Computed values

Si–Br bond cleavage in SiH3-Br by HF in aqueous solution (microsolvated by 3 extra waters, 1 mol/L etchant, associative route) was studied in ωB97M-V/C-PCM//B3LYP-D4 (remark: this method missed its lab check; the change with temperature is unreliable), where its log10 of the Eyring rate per bond in s⁻¹ (80 °C, 1 mol/L of etchant) equals 7.3.

the aqueous cleavage of the Si-O bond of Si(NH2)(OH)2-OSiH3 (a cluster model of silicon oxynitride) by F⁻ (3 further explicit waters, etchant at 1 mol/L, associative path) was studied in PBE0-D3(BJ)/SMD//B3LYP-D4 (remark: this method missed its lab check; the change with temperature is unreliable), where its log10 of the Eyring rate per bond in s⁻¹ (80 °C, 1 mol/L of etchant) equals 2.1.

OH⁻ attack on a SiH2(OH)-GeH3 cluster representing SiGe with Si–Ge bond rupture in aqueous medium (microsolvated by 3 extra waters, 1 mol/L etchant, associative route) was studied in PBE0-D3(BJ)/SMD//B3LYP-D4 (remark: this method missed its lab check; the change with temperature is unreliable; ωB97M-V's barriers for Ge and SiGe are far above those from measured etch rates), where its log10 of the Eyring rate per bond in s⁻¹ (80 °C, 1 mol/L of etchant) equals 3.1.

the Ge–H bond-breaking reaction between the HF2⁻ anion and the Ge model cluster GeH(GeH3)F-H with water as solvent (1 M etchant, +3 explicit H2O, direct reaction, no adduct formed) was studied in ωB97M-V/C-PCM//B3LYP-D4 (remark: this method missed its lab check; the change with temperature is unreliable; ωB97M-V's barriers for Ge and SiGe are far above those from measured etch rates), where its log10 of the Eyring rate per bond in s⁻¹ (80 °C, 1 mol/L of etchant) equals -7.8.